solid Cr(C5Me5)(C6H10)(NO) (C6H10 has SMILES C=C(C)C(=C)C), molecular crystal, sp. gr. P21/c, Z(primitive) = 4
functional: rev-vdW-DF2
mean Cr-N bond length: 1.658 Å
mean Cr-C bond length: 2.202 Å
shortest intermolecular C-H contact: 2.69 Å
shortest intermolecular H-H contact: 2.14 Å
shortest intermolecular O-H contact: 2.51 Å